Simulation summary

a-InGaZnO4 at a low density of 5.53 g/cm³, Zn atom (bonded to 4 O; 3.46 Å from the defect) at an O vacancy (charge +2; the missing O was bonded to 1 Ga and 3 Zn; nearest metals Ga at 2.3 Å, Zn at 2.6 Å, Zn at 3.1 Å, Zn at 3.5 Å and Ga at 3.6 Å) / r²SCAN (remark: such values missed their lab check; a learned potential made the glass; the sign means little, as η is near 1) / C_Q(⁶⁷Zn): -25.9 MHz / η (EFG): 0.98